DFT results

With PET-OMat-S (machine-learned potential), we obtain for CdCN2 [No. 122] (remark: without LO-TO splitting) a highest optical phonon frequency at Γ of 2058 cm^-1.